Calculations on Mg3N (P6_3/mmc, hexagonal) with DFT-r2SCAN yield an energy of formation of -0.49 eV per atom.
With DFT-r2SCAN, we obtain for Rh2TcMo (P-6m2, hexagonal) an energy of formation of -0.11 eV per atom.
With DFT-r2SCAN, we obtain for ZnCuYSb2 (P3m1, trigonal) an energy of formation of -0.52 eV per atom.
With rev-vdW-DF2, we obtain for rhombohedral Bi2Te3 (R-3m, rhombohedral) an energy of formation of -0.21 eV per atom. In the lab, Bi2Te3 (R-3m) shows a formation enthalpy of -18.7 kcal/mol (rhombohedral, 298 K).